Calculated properties

V2AlC in P63/mmc, Au on C's site | PBEsol on r2SCAN geometries (remark: not checked against measurements) | solution energy (against bulk Au and diamond): 7.17 eV
the transition state for diffusion of S into the stepped Ir(211) surface, 1.4 S atoms/nm², between its most stable site up to 2.15 Å deep and that 2.15 to 4.3 Å deep | rev-vdW-DF2 (remark: the saddle leads to a state with a displaced host atom) | largest displacement of a host atom: 0.70 Å | strain energy of the host lattice: 3.82 eV
diamond cubic elemental silicon, substitutional Bi paired with substitutional C (BiSi–CSi), charge 0, spin 1/2, about C3v symmetry, nucleus: Si with 4 Si at 2.35 to 2.36 Å, 5.6 Å from the atom with the most spin, mean of 3 alike | r2SCAN on HSE06 geometries (remark: the isotropic part lacks core polarization) | isotropic ²⁹Si hyperfine coupling a: -18.0 MHz | axial ²⁹Si hyperfine coupling b (A∥ = a + 2b): -0.77 MHz
MgZnO2:Sn (space group Pmc2₁) with Sn substituting 6.25% of Zn, [Sn_Zn] = 1.3×10²¹ cm⁻³, atomically ordered alloy, neutral dopants on a regular lattice, r2SCAN cell of the dopant-free crystal, SOC off | TASK on r2SCAN geometries (remark: not checked against measurements) | band velocity relative to the undoped band's (corrected for the array's band folding, conduction band, at the level that one electron per dopant would reach): 0.86 | spectral weight kept by the unfolded band (conduction band, at the level that one electron per dopant would reach): 72 % | share of the band on Sn (conduction band, at the level that one electron per dopant would reach): 7.3 % | share of the band on the replaced atom before doping (conduction band, at the level that one electron per dopant would reach): 2.1 %
titanium disilicide (TiSi2) in Cmcm, migration of the Mo interstitial, a < c < b | DFT (r2SCAN) (remark: not checked against measurements) | migration barrier (along [100]): 2.13 eV | migration barrier (within the (010) plane): 2.20 eV | upper bound on the migration barrier (in all three dimensions): 3.43 eV | solution energy at the highest saddle (against bulk Mo): 5.84 eV
normal Hf-O bond near the interface of (001) monoclinic HfO2 on amorphous SiO2, 0.1 Å into the monoclinic HfO2 from interface 2, total charge 0, reaction: among the atoms of Hf-O + H2, a step that breaks Si-O and H-H and forms Si-H, Si-O and O-H | HISS (remark: one path at one site in one model; a more direct path may be much lower; not checked against measurements) | energy of the transition state relative to the neutral site alone and H2 in the gas: 2.31 eV
substrate-free Hf0.5Zr0.5O2 film with a thickness of 6 cation layers, cut parallel to the (010) plane of the polar Pca21 crystal, polar axis c, Hf and Zr in alternate planes, 2×1 cell, bare, doped with 1 Ge for Hf per 53 Å² cell, dopants in the middle layers | LDA on r2SCAN+rVV10 geometries (remark: not checked against measurements) | solution energy (taking up rutile GeO2 and giving off monoclinic HfO2): 0.440 eV per Ge | magnitude of the change on doping in the vacuum-level step: 0.23 eV
the reaction SiH4* → SiH3* + H* on Si-terminated IrSi(011) (axes b < a < c) precovered with 5.7 F per nm², 1.57 nm² cell | optB88-vdW//rev-vdW-DF2 (remark: the same calculation in rev-vdW-DF2 missed its lab check on clean surfaces' barriers; the surface itself rearranges; an adsorbed state may be short-lived; the layer rearranges into a lower form than its reference; the layer has a lower arrangement that the search missed; the saddle has no imaginary mode on a rigid slab) | reverse activation barrier from the separately adsorbed products: 0.96 eV
wurtzite aluminium nitride, Li substituting for Al paired with S substituting for N (LiAl–SN), charge +2, spin 3/2, about C3v symmetry, nucleus: Li with 4 N at 2.05 to 2.19 Å, 1 S at 2.30 Å and 3 Al at 2.58 Å, part of the defect, 2.05 Å from the atom with the most spin | hybrid DFT (HSE06) (remark: the ground state is unsure) | principal ⁷Li hyperfine value (smallest in size): 5.45 MHz | principal ⁷Li hyperfine value (middle in size): 10.8 MHz | principal ⁷Li hyperfine value (largest in size): 10.8 MHz
the reaction Mo(CH2CHCH2)Cp(CO)2* + H* → MoCp(CO)2* + CH3CHCH2* on Mo(321) | harmonic transition-state theory on r2SCAN+rVV10//rev-vdW-DF2 (remark: the same calculation in rev-vdW-DF2 missed its lab check on barriers; an adsorbate's ring lies on the surface, and has nearly left its metal; the saddle is only one stage's, and another may be higher; the barrier may be far too high, as the path may not begin at the reactant's lowest pose; DFT didn't follow the whole path) | log10 of the forward rate constant in s⁻¹ (200 °C, per site at unit coverages): -3.4 | log10 of the forward rate constant in s⁻¹ (300 °C, per site at unit coverages): -0.2 | log10 of the forward rate constant in s⁻¹ (400 °C, per site at unit coverages): 2.0
indium metal (In) in I4/mmm, bct structure, shear on the (011) plane in the [11-1] direction, remaining stresses relaxed to zero | DFT (r2SCAN) (remark: in r2SCAN the structure is unstable, or nearly so, even before it's strained) | distance between the In-In neighbours that the load stretches most (at 4.4% shear strain): 3.281 Å | distance between the In-In neighbours that the load stretches most (at 4.8% shear strain): 3.287 Å
O diffusion along the Σ9 (221)[1-10] STGB in bcc W | DFT-PBEsol (remark: the same calculation in r2SCAN missed its lab check) | migration barrier of the interstitial O (along [1-10]): 1.60 eV | migration barrier of the interstitial O (along [11-4]): 1.60 eV
product complex of the gas-phase abstraction Co(tmeda)Cl2 + OH → Co(CH3N(CH2)CH2CH2N(CH3)CH3)Cl2 + H2O, triplet; tmeda: tetramethylethylenediamine | ωB97X-D3(BJ) (remark: spin-contaminated) | C-H distance (bond that the reaction breaks): 3.28 Å | C-H Mayer bond order (bond that the reaction breaks): 0.00 | O-H distance (bond that the reaction forms): 0.97 Å | O-H Mayer bond order (bond that the reaction forms): 0.94
tantalum(III) nitride (TaN) in P-62m, migration of the Na interstitial | DFT (r2SCAN) (remark: not checked against measurements) | migration barrier (within the (001) plane): 1.48 eV | migration barrier (in all three dimensions): 1.75 eV
isolated Nb atom adsorbed at the B-type ledge of Pt(111) (triangular microfacet geometry) | transition-state theory on r2SCAN+rVV10 with PBEsol's prefactor (remark: this method missed its lab check on barriers; the adatom is metastable, as it's lower once it enters or rearranges the surface; the slab's magnetism may be an artefact) | rate per path of hopping along the step's foot (25 °C): 44 s⁻¹ | rate per path of hopping along the step's foot (100 °C): 6400 s⁻¹ | rate per path of hopping along the step's foot (250 °C): 1.8e+06 s⁻¹ | rate per path of hopping along the step's foot (400 °C): 4.2e+07 s⁻¹
hydroxylated α-cristobalite SiO2(101) with 4.9 single silanols per nm², reaction O-H* + Fe(iPr-amd)2 → O-Fe(iPr-amd)* + HiPr-amd (first ligand exchange; iPr-amd = N,N'-diisopropylacetamidinato), 1.63 nm² surface cell | rev-vdW-DF2//r2SCAN+rVV10 (remark: not checked against measurements) | adsorption energy before reaction (negative if bound): -1.04 eV | reaction energy (from the separated reactants to the separated products): -0.34 eV | reaction energy (from the separated reactants to the separated products, at the best site found): -0.49 eV | reaction energy (from the separated reactants to the adsorbed products, before desorption): -1.79 eV | desorption energy of the gaseous product: 1.45 eV
zinc-blende aluminium arsenide, Be substituting for Al paired with Si substituting for Al (BeAl–SiAl), charge 0, Cs symmetry, local vibrational mode: the highest of 3 | RPBE at r2SCAN's lattice | harmonic wavenumber (64-site cell, one k-point): 492 cm-1
amorphous In-Ga-Zn oxide (In:Ga:Zn = 2:1:1), O atom (bonded to 3 In and 1 Zn; 3.41 Å from the defect) at an O vacancy (charge 0; the missing O was bonded to 2 In, 1 Ga and 1 Zn; nearest metals Ga at 2.2 Å, Zn at 2.2 Å, In at 2.3 Å, In at 2.6 Å and In at 3.0 Å) | LAK on r2SCAN geometries (remark: such values missed their lab check; a learned potential made the glass; includes a lasting rearrangement of the glass) | quadrupole coupling C_Q of ¹⁷O: 1.78 MHz
amorphous indium gallium zinc oxide with an atomic ratio of In:Ga:Zn = 1:3:6, O atom (bonded to 1 In, 1 Ga and 2 Zn; 2.98 Å from the defect) at an O vacancy with one H 2.5 Å away (charge -1; as H on metal; the missing O was bonded to 1 Ga and 2 Zn; the metals nearest to the vacant site are Zn at 1.3 Å, Ga at 1.7 Å, Ga at 2.8 Å, Zn at 2.9 Å and Zn at 3.4 Å) | LAK on r2SCAN geometries (remark: such values missed their lab check; a learned potential made the glass; metals trap two of the electrons, and in HSE06 such forms are almost never as stable as charge +1) | quadrupole coupling C_Q of ¹⁷O: 1.63 MHz
extra O atom at an interstitial site near the amorphous HfO2/amorphous InGaZnO4 interface, interface 1, 0.0 Å deep in a-HfO2, charge +2 bonded to 2 O, charge -2 bonded to 1 Ga + 1 Hf + 1 Zn | TASK (remark: one site in one model; one charge is only metastable; the glass itself may hold the carrier; its depth differs with its charge; the same calculation in HSE06 missed its lab check) | transition level above valence band of amorphous InGaZnO4 (+2/+1): -0.56 eV
an intermediate of the gas-phase ligand exchange Rh(EtCp)(cod) + AlCl3 → Rh(cod)Cl + Al(EtCp)Cl2, singlet, with both the old and the new bonds; cod: 1,5-cyclooctadiene | r2SCAN-D4//ωB97X-D3(BJ) (remark: not checked against measurements) | enthalpy at 298 K relative to the separated reactants: -48.7 kJ/mol
the reaction CoH(PF3)4* → CoH(PF3)3* + PF3* on Si-terminated CoSi2(111) precovered with 4.0 CH3 per nm², 1.49 nm² cell | r2SCAN+rVV10//rev-vdW-DF2 (remark: the same calculation in rev-vdW-DF2 missed its lab check on clean surfaces' barriers; the barrier may be too high, as the path starts above the reactants' lowest state; the layer rearranges into a higher form than its reference, and a lower one may exist) | activation barrier from the adsorbed reactant: 2.19 eV | energy of the transition state relative to the gas-phase reactant: 1.75 eV | energy of the transition state less that on the clean surface, both relative to the gas: 0.46 eV
gas-phase reaction Hf(CH3)2Cp2 + Si(OH)(OSiH3)3 → Hf(CH3)2Cp(OH) + Si(OSiH3)3(cyclo[CHCHCHCHCH]), second reactant: a molecular model of a lone silanol; surface modeled: silica | PBE0-D3(BJ) on a saddle from the learned potential OrbMol-v2 (remark: not checked against measurements; DFT didn't confirm this saddle) | transition-state electronic energy relative to the separated reactants (singlet path): 123.6 kJ/mol
interstitial H in amorphous In-Sn oxide (In:Sn = 9:1) | hybrid DFT (HSE06) (remark: a learned potential made the glass; not checked against measurements; the RPA puts such levels lower in energy; some of its traps are shallow in r2SCAN, and may ionise in a larger cell) | standard deviation over samples of the transition level (+1/-1, between each charge's most stable site): 0.06 eV
In-Zn-O in the amorphous phase (In:Zn at. ratio 2:1), Zn atom (bonded to 4 O; 3.34 Å from the defect) at an O vacancy holding two H (charge 0; as two H on metals; the missing O was bonded to 4 In; nearest metals In at 2.1 Å, In at 2.3 Å, In at 2.4 Å, In at 2.8 Å and Zn at 3.7 Å) | LAK on r2SCAN geometries (remark: such values missed their lab check; a learned potential made the glass) | quadrupole coupling C_Q of ⁶⁷Zn: -22.6 MHz
bixbyite yttrium sesquioxide, Si substituting for Y paired with Si substituting for Y (SiY–SiY), charge +1, spin 1/2, on the Y site with 6 O at a mean 2.28 Å and the Y site with 6 O at a mean 2.28 Å, about C1 symmetry, nucleus: O with 4 Y at 2.22 to 2.39 Å, 2.39 Å from the atom with the most spin | r2SCAN on HSE06 geometries (remark: this charge is never the stable one) | quadrupole coupling eQVzz/h of ¹⁷O: -1.14 MHz | net spin on the atom (in its Voronoi cell): 0.059 electrons
InGaZnO4:Pb (R3m, 25% substitution on the Zn site, [Pb] = 3.1×10²¹ cm⁻³), layered Ga/Zn ordering, periodically repeated neutral impurities of Cs symmetry, r2SCAN lattice of the pure host crystal, spin-orbit coupling not included | TASK on r2SCAN geometries (remark: not checked against measurements; the host is distorted throughout the cell) | band velocity relative to the undoped band's (corrected for the array's band folding, conduction band, at the level that one electron per dopant would reach): 0.86 | spectral weight kept by the unfolded band (conduction band, at the level that one electron per dopant would reach): 67 % | share of the band on Pb (conduction band, at the level that one electron per dopant would reach): 8.0 % | share of the band on the replaced atom before doping (conduction band, at the level that one electron per dopant would reach): 1.9 %
added Si atom in a-Ni50Zr50, inserted into the largest voids, then relaxed, average over sites | PBEsol on r2SCAN geometries (remark: the same calculation in r2SCAN missed its lab check; a learned potential made the glass; single hops understate the barrier to diffusion) | barrier of the easiest single hop: 0.77 eV
pristine Al(111), ordered monolayer of the carboxylic acid C12H24O3 (R-COOH → RCOO* + ½ H2, R = 11-hydroxyundecyl), surface density 3.63 molecules per nm², 1 in each cell | r2SCAN+rVV10 on rev-vdW-DF2 geometries (remark: not checked against measurements) | work function of the uncoated surface: 4.17 eV
Al1 Os1 in Pm-3m, K substituting for Al (KAl) | DFT (r2SCAN) | Bader charge of K: 0.45 e | magnetic moment of K: 0 μB | relaxation volume: 10.8 Å³ | shortest K-Os distance: 2.71 Å | shortest K-Al distance: 3.01 Å
bare Si0.5Ge0.5(100) in the p(2×2) buckled-dimer reconstruction, surface Si atom (bonded to Si and 2 Ge, and to Cl of the adsorbate; 0.4 Å below the adsorbate-free surface's top heavy atom; one of 2 alike) beside reacted Cl2 (split into 2 × Cl (on Si)), surface coverage 0.82 nm⁻² | r2SCAN on r2SCAN+rVV10 geometries (remark: one random arrangement of the alloy; other products may be lower) | Bader charge of Si (ground state): 0.78 e | Bader charge of Si (with the core hole, counting its charge): -0.10 e | range of the initial-state Si 2p3/2 shifts over the like atoms (highest less lowest): 0.32 eV
the first intermediate in the aqueous cleavage of the Sc-O bond of Sc(OH)F(H2O)-OSc(OH)2(H2O) (a cluster model of Sc2O3) by HF2⁻, 3 further explicit waters, etchant at 1 mol/L, a path on which the metal first binds the new group; at this point: with the bond whole and a new group other than water on the metal | ωB97M-V/SMD//B3LYP-D4 | Sc-O Wiberg bond order (bond to the leaving group): 0.41